With r2SCAN ΔSCF on r2SCAN+rVV10 geometries, we obtain for a C atom (in a molecule with no bond to the surface; bonded to H, O and C) of intact adsorbed butanal on SiO2(101) (α-cristobalite, OSiMe3: 2.4 nm⁻², OH: 2.4 nm⁻²) (at a coverage of 0.61/nm²) (remark: not checked against measurements; one of several forms of this termination; at best metastable, as a reacted form is lower; less sure, as electrons probably drifted into a level that the hole pulls down) a core-level C 1s binding-energy shift (relative to C bonded to H, O and C in gaseous butanal) of -0.88 eV and a final-state (screening) part of the C 1s shift (relative to C bonded to H, O and C in gaseous butanal) of -1.19 eV.
With HSE06 ΔSCF on r2SCAN+rVV10 geometries, we obtain for a C atom (in C5HF6O2; bonded to 3 F and C; C-F 1.34 to 1.35 Å, C-C 1.51 Å) of reacted hexafluoroacetylacetone (enol) (split into C5HF6O2 (on Hf and O) and H (on O)) on bare monoclinic HfO2(001) (coverage 0.95 per nm²) (remark: not checked against measurements; the surface is metastable, as it has a lower form; other products may be lower) a C 1s CLS (reference: C in gas-phase Hhfac, bonded to 3 F and C, heavy-neighbour distances 1.34, 1.34, 1.34, 1.52 Å) of -2.13 eV.